Calculated properties

Formula, System, Functional, Remark, Result
"ZrSSe on SnS₂ with the S plane at the interface (S-Zr-Se upward), sliding from AbC AcB to AbC BaC stacking", "anion positions in capital letters, lowest plane first, strained to remove the lattice mismatch", DFT (LDA), not checked against measurements; the LDA lacks long-range dispersion, interlayer binding energy density in AbC BaC stacking 11.92 meV/Å²
a 4-layer stack of WS2 in AbA BaB AcA CaC stacking, "sites lettered from the bottom, anions in capitals", optB86b-vdW, not checked against measurements; this method probably binds layers somewhat too strongly, interlayer E_bind (per interface) 25.26 meV/Å²
a 3-layer stack of α-In2Se3-type In2S3 (fourfold side down) in AbBcA BcCaB CaAbC stacking, "sites lettered from the bottom, anions in capitals", rev-vdW-DF2, "not checked against measurements; rough, as the gap is nearly or fully closed; this method probably binds layers somewhat too strongly", interlayer E_bind (per interface) 17.62 meV/Å²
6-layer WSe₂ with the layer registry AbA/BcB/AbA/CaC/BcB/CaC, "stacking notation starts at the bottom, capitals mark anions", DFT (LDA), not checked against measurements; the LDA lacks long-range dispersion, interlayer E_bind (per interface) 12.44 meV/Å²
parallel bilayer of CdI2-type ZnI2 sliding from AbC AbC to AbC BcA stacking, "stacking notation starts at the bottom, capitals mark anions", r2SCAN+rVV10, not checked against measurements, E_b (AbC AbC) 12.69 meV/Å²
a 5-layer stack of H-MoTe2 in AbA BcB CaC BcB CaC stacking, "sites lettered from the bottom, anions in capitals", optB86b-vdW, not checked against measurements; sensitive to the choice of valence shells, interlayer E_bind (per interface) 24.93 meV/Å²
monolayer SnS2 on a polar monolayer of CuBiP2S6, "√3×√3 on 1×1 cells, rotated by 30°, the polar layer strained to fit, the polar layer's dipole away from SnS2, which lies on its side without the Cu", optB86b-vdW, not checked against measurements; this method probably binds layers somewhat too strongly, interlayer adhesion energy 19.23 meV/Å²
bilayer of α-In2Se3-type Ga2S3 (fourfold side up) on α-In2Se3-type Ga2S3 (fourfold side down) sliding from AbBcA BcAaB to AbBcA CaBbC stacking, "stacking notation starts at the bottom, capitals mark anions", rev-vdW-DF2, not checked against measurements; this method probably binds layers somewhat too strongly, interlayer binding energy (in AbBcA BcAaB stacking) 17.37 meV/Å²
1L CdCl₂ sliding on 1L HfSe₂ in parallel orientation from AbC-AbC to AbC-BcA stacking, "anion positions in capital letters, lowest plane first, strained to remove the lattice mismatch", rev-vdW-DF2, not checked against measurements; sensitive to the choice of valence shells, "E_b (AbC AbC) 14.80 meV/Å²; barrier for layer sliding away from the AbC AbC registry 17.91 meV per unit cell; sliding energy barrier per unit area, starting from AbC AbC stacking 1.458 meV/Å²; ΔE_slide out of AbC BcA stacking 7.80 meV per unit cell; maximum lateral shear stress between the layers, starting from AbC AbC stacking 305 MPa"
3-layer MoSe₂ slab with the stacking sequence AbA-CaC-AbA, "stacking notation starts at the bottom, capitals mark anions", optB86b-vdW, not checked against measurements; sensitive to the choice of valence shells, interlayer E_bind (per interface) 24.94 meV/Å²
a bilayer of GaSe-type GaInS2 (S-Ga-In-S from the bottom) on ZrS2 sliding from AbC AbbA to AbC BccB stacking, "sites lettered from the bottom, anions in capitals, strained to a common lattice", optB86b-vdW, not checked against measurements; this method probably binds layers somewhat too strongly, interlayer binding energy (in AbC AbbA stacking) 20.65 meV/Å²; sliding barrier height leaving AbC AbbA stacking 24.53 meV per unit cell; sliding barrier per area out of AbC AbbA stacking 2.082 meV/Å²; activation energy for interlayer sliding from AbC BccB stacking 7.13 meV per unit cell
ML PtSe₂/ML In₂Te₃ vdW heterostructure (In₂Te₃ in the polar α-In₂Se₃ phase), "2×2 top layer, 30° interlayer rotation, √3×√3 polar bottom layer strained to fit, its intrinsic dipole pointing to PtSe₂ above its fourfold side", rev-vdW-DF2, not checked against measurements; sensitive to the choice of valence shells, interlayer adhesion energy 14.28 meV/Å²; vdW gap d_vdW (atomic plane to atomic plane) 3.420 angstrom
"stack of MoS2, WS2 and WS2 (bottom to top) in AbA BcB CbC stacking", "anion positions in capital letters, lowest plane first, strained to remove the lattice mismatch", optB86b-vdW, not checked against measurements; this method probably binds layers somewhat too strongly, interlayer E_bind (per interface) 25.14 meV/Å²
monolayer HfS₂ supported by a polar CuBiP₂S₆ monolayer, "√3×√3/1×1 supercell, twist angle 30°, polar layer strained to match, its polarization pointing toward HfS₂, which is on its Cu side", r2SCAN+rVV10, not checked against measurements, "interlayer adhesion energy 17.34 meV/Å²; vdW gap d_vdW (atomic plane to atomic plane) 3.080 angstrom; out-of-plane electrostatic potential difference Δφ, vacuum above minus below 0.311 V; areal density of electrons transferred from the polar layer to HfS₂ 0.34 ×10¹² cm⁻²"
5-ML MoS₂ with AbA/BaB/AcA/BaB/AbA interlayer registry, "stacking notation starts at the bottom, capitals mark anions", optB86b-vdW, not checked against measurements; this method probably binds layers somewhat too strongly, interlayer E_bind (per interface) 25.28 meV/Å²
GaSe-prototype AlS (one layer) over a polar α-In₂Se₃-prototype Ga₂S₃ monolayer, "1×1 to 1×1 matching with the polar layer strained, dipole pointing at GaSe-type AlS on the fourfold side", optB86b-vdW, not checked against measurements; this method probably binds layers somewhat too strongly, interlayer adhesion energy 19.75 meV/Å²